| Crystal | Case | Method | Remark | Result |
|---|---|---|---|---|
| Si(100)-(2×1) surface made up of H–Si–Si–OH dimers with all OH groups on one side of the row | band of the antisymmetric C-H stretch of CH3 bonded to N (the higher in wavenumber of 2 such; 2 modes per cell) at the reacting site after the step O-H* + Hf(NEtMe)4 → O-Hf(NEtMe)3* + HNEtMe, 1.2 nm² cell | rev-vdW-DF2 | not checked against measurements; the product may have lower forms | infrared intensity (per cell, field normal to the surface) 46 km/mol |
| α-cristobalite SiO2(101) with 4.9 NH2 per nm² | band of the wag of CH2 bonded to C and N (mixed with the umbrella of CH3 bonded to C; 3 modes per cell) at the reacting site after the step N-H* + Hf(NEtMe)4 → N-Hf(NEtMe)3* + HNEtMe, 1.6 nm² cell | DFT (PBEsol) | not checked against measurements; one of several forms of this termination; the product may have lower forms; rough, from few k-points | infrared intensity (per cell, summed over both in-plane directions) 37 km/mol |